We ran r2SCAN+U on Cr₃W(PO₄)₆ (P1) and found that its 2p orbital population per O atom (occupied states) is 5.0 and its DOS-weighted average of E − E_VBM over occupied O 2p states is -3.45 eV.

When Ta₅AlB₂ (I4/mcm) is calculated with r²SCAN, the average Bader volume of Ta is 15.8 Å3, the average Bader volume of Al is 13.9 Å3 and the average Bader volume of B is 11.2 Å3.

We ran r2SCAN+rVV10 shifted to the HSE06 gap on nitronium hexafluoroantimonate (Cmmm) and found that its direct-transition absorption onset at α = 1 × 10⁴ cm⁻¹ is 6.29 eV, its calculated onset–gap separation (E_onset − E_gap) is 0.20 eV, its direct-transition absorption onset at α = 10 × 10⁴ cm⁻¹ is 6.38 eV, its absorption coefficient at 589 nm from direct transitions is 0.00 per μm and its ideal solar cell efficiency η (thickness L = 0.5 μm, direct absorption) is 0.0 %.

When the Mössbauer hyperfine parameters of 189Os in K₃NaOs₂O₉ (P6₃/mmc) is calculated with r²SCAN, the Os isomer shift relative to a ¹⁸⁹Ir source is -1.98 mm/s.